First-principles data

Compound & Case & Method & Remark & Result \\
\hline
a-GaZnO (Ga:Zn = 1:2) & O atom (bonded to 2 Ga and 1 Zn; 2.84 Å from the defect) at an O vacancy holding one H (charge -1; as H on metal; the missing O was bonded to 2 Ga and 2 Zn; nearest metals Ga at 1.8 Å, Zn at 2.6 Å, Zn at 2.8 Å, Zn at 3.3 Å and Zn at 3.4 Å) & HSE06 on r2SCAN geometries & such values missed their lab check; a learned potential made the glass; metals trap two of the electrons, and in HSE06 such forms are almost never as stable as charge +1; includes a lasting rearrangement of the glass & NQCC C_Q for ¹⁷O 5.26 MHz \\
amorphous Al2O3 with 7.2 F per nm² & surface Al atom (bonded to F and 4 O, and to O of the adsorbate; 1.8 Å below the adsorbate-free surface's top heavy atom) beside intact adsorbed MeOH, coverage 0.90 per nm² & r2SCAN ΔSCF on r2SCAN+rVV10 geometries & its lab check passed, but had no case like this; one small patch, and a learned potential made the glass; the surface is metastable, as it has a lower form & Al 2p3/2 CLS relative to the substrate component 0.74 eV; initial-state contribution to the Al 2p3/2 core-level shift relative to the substrate peak 0.53 eV; screening component of the substrate-referenced aluminum 2p3/2 binding-energy shift 0.21 eV \\